Computed values

compound	space group	functional	DD-r2SCANH minimum direct gap minus fundamental gap [eV]
Zn3Al5Re4O11N5	No. 160	DD-r2SCANH with spin-orbit coupling	0.04
scheelite-type zirconium germanate	-	DD-r2SCANH with spin-orbit coupling	0.16
LiYS2	No. 166	DD-r2SCANH with spin-orbit coupling	1.14
RbY3In2Se6	P-1	DD-r2SCANH with spin-orbit coupling	0.40
orthorhombic bismuth metasilicate	No. 36	DD-r2SCANH with spin-orbit coupling	0.07
CaIn2SnN4	No. 31	DD-r2SCANH with spin-orbit coupling	0.00
MgHfGe3O9	No. 2	DD-r2SCANH with spin-orbit coupling	0.00
tetragonal barium tetrafluorostannate	-	DD-r2SCANH with spin-orbit coupling	0.05
Si4B4O7N4H2	No. 6	DD-r2SCANH	0.44
LaTaO4	P21	DD-r2SCANH with spin-orbit coupling	0.01
polytetrafluoroethylene	No. 62	DD-r2SCANH	0.01
Li2CaO2	No. 62	DD-r2SCANH	0.00
K3TlNbO3F3	No. 107	DD-r2SCANH with spin-orbit coupling	1.08
RaZrS3	No. 62	DD-r2SCANH with spin-orbit coupling	0.03
Sr2LaN2Cl	No. 164	DD-r2SCANH with spin-orbit coupling	0.00
lithium tetrabromogallate	No. 82	DD-r2SCANH with spin-orbit coupling	0.00